Calculated properties

- AlGaNP (No. 6), O on the N site (O<sub>N</sub>) (next to 3 Al and 1 Ga), sublattice concentration 1/8: GGA-PBEsol DOS near E<sub>F</sub> (about ±0.4 eV) 0.089 states/eV per atom
- AuCu<sub>3</sub>Sn<sub>4</sub> (No. 10), Bi on the Sn site (Bi<sub>Sn</sub>) (next to 2 Au and 4 Cu), sublattice concentration 1/16: vdW-DF DOS near E<sub>F</sub> (about ±0.4 eV) 0.364 states/eV per atom
- C<sub>2</sub>NbV (No. 187), N on the C site (N<sub>C</sub>), sublattice concentration 1/18: r²SCAN DOS near E<sub>F</sub> (about ±0.4 eV) 0.505 states/eV per atom, near-E<sub>F</sub> spin polarization 6.49 %, highest spin magnetic moment among all atomic sites 0.675 μB
- Si<sub>2</sub>Tc<sub>2</sub>Th (No. 139), (001) biaxial strain ε<sub>∥</sub> = +1.6%, ordered-cell indexing: r²SCAN DOS near E<sub>F</sub> (about ±0.4 eV) 0.828 states/eV per atom
- Al<sub>4</sub>CuIr<sub>2</sub>Pt (No. 6), neutral Cu vacancy (V<sub>Cu</sub>), 32-atom supercell: GGA-PBE DOS near E<sub>F</sub> (about ±0.4 eV) 0.458 states/eV per atom
- Ge<sub>3</sub>Pd<sub>4</sub>Si (No. 11): GGA-PBE DOS near E<sub>F</sub> (about ±0.4 eV) 0.276 states/eV per atom
- AsGa<sub>4</sub>Sb<sub>3</sub> (No. 215): GGA-PBE DOS near E<sub>F</sub> (about ±0.4 eV) 0.044 states/eV per atom, maximum phonon frequency at Γ (simulation cell) 218.2 1/cm, GaAs–GaSb mixing energy (F-43m endmembers as reference) 21.34 meV/atom
- Pt<sub>2</sub>SSe<sub>2</sub>Te (No. 156), P on the S site (P<sub>S</sub>), sublattice concentration 1/4: r2SCAN+rVV10 DOS near E<sub>F</sub> (about ±0.4 eV) 0.243 states/eV per atom
- MoS<sub>4</sub>Ti (No. 187), P on the S site (P<sub>S</sub>) (next to 3 Mo), sublattice concentration 1/16: GFN1-xTB (tight binding) (remark: doubtful: it relaxed to a cell whose proportions differ from the given one's by over 8%) DOS near E<sub>F</sub> (about ±0.4 eV) 0.670 states/eV per atom
- NbCo3 (P63/mmc), W substituting for Nb, 1 in 6: DFT-LDA (remark: doubtful: the average over energy may be far from the value at the Fermi level itself, and can even change the other way) DOS near E<sub>F</sub> (about ±0.4 eV) 1.109 states/eV per atom
- α-MoSi<sub>2</sub>: DFT-LDA DOS near E<sub>F</sub> (about ±0.4 eV) 0.123 states/eV per atom
- CN<sub>4</sub>Ti<sub>5</sub> (No. 12), neutral Ti vacancy (V<sub>Ti</sub>) (next to 2 C and 4 N), 30-atom supercell: DFT-LDA DOS near E<sub>F</sub> (about ±0.4 eV) 0.299 states/eV per atom
- Pt<sub>3</sub>Se<sub>10</sub>Ti<sub>2</sub> (No. 164): GFN1-xTB (tight binding) DOS near E<sub>F</sub> (about ±0.4 eV) 0.842 states/eV per atom
- CrNiSe<sub>2</sub> (No. 164), S on the Se site (S<sub>Se</sub>), sublattice concentration 1/18: r²SCAN DOS near E<sub>F</sub> (about ±0.4 eV) 0.328 states/eV per atom, near-E<sub>F</sub> spin polarization 83.83 %, net spin magnetic moment per cell 18.01 μB, highest spin magnetic moment among all atomic sites 3.036 μB
- Al<sub>2</sub>In<sub>2</sub>KNa<sub>3</sub> (No. 115): GGA-PBE DOS near E<sub>F</sub> (about ±0.4 eV) 0.220 states/eV per atom
- AgAl<sub>6</sub> (No. 12): DFT-LDA (remark: doubtful) DOS near E<sub>F</sub> (about ±0.4 eV) 0.370 states/eV per atom